rev-vdW-DF2//PBE0-D3(BJ) run on gas-phase reaction Cu(Me-amd) → Cu + Me-amd, Me-amd: N,N'-dimethylacetamidinate (remark: not checked against measurements) finished: ΔH_rxn at 298 K = 243.7 kJ/mol